Relaxed structures from a DFT study of the gas-phase protolysis Ta(CH3)2Cl2I + HI → Ta(CH3)Cl2I2 + CH4

They can include metastable forms and fragments. Learned potentials proposed many of the starting structures.

A free molecule (2 C, 2 Cl, 6 H, 1 I and 1 Ta atoms, singlet), relaxed in ωB97X-D3(BJ):
12
pbc="F F F"
Ta -0.492 0.399 0.212
C 1.058 -0.239 1.535
H 1.73 -0.879 0.931
H 0.668 -0.839 2.368
H 1.644 0.609 1.918
C -0.415 -0.286 -1.81
H 0.495 -0.91 -1.886
H -1.283 -0.909 -2.068
H -0.321 0.547 -2.522
Cl 0.924 2.114 -0.434
Cl -1.586 -1.579 0.718
I -2.422 1.971 1.039

A free molecule (1 C, 2 Cl, 3 H, 2 I and 1 Ta atoms, singlet), relaxed in ωB97X-D3(BJ):
9
pbc="F F F"
Ta -0.346 0.091 -0.745
C 0.521 -0.1 1.191
H 0.114 -1.013 1.658
H 0.352 0.765 1.844
H 1.604 -0.257 1.048
Cl -1.056 2.199 -0.131
Cl 0.488 -2.032 -1.126
I 1.129 1.081 -2.669
I -2.807 -0.734 -1.07

The reactants' complex (2 C, 2 Cl, 7 H, 2 I and 1 Ta atoms, singlet), relaxed in ωB97X-D3(BJ):
14
pbc="F F F"
Ta 1.022 0.42 -0.267
C 0.716 -0.516 1.625
H -0.377 -0.501 1.798
H 1.203 0.041 2.438
H 1.052 -1.563 1.628
C -0.705 1.076 -1.331
H -1.57 0.84 -0.683
H -0.688 2.162 -1.503
H -0.832 0.544 -2.285
Cl 0.672 -1.677 -1.226
Cl 0.989 2.446 0.842
I 3.429 0.709 -1.262
I -3.11 -1.797 0.539
H -1.801 -2.186 -0.312
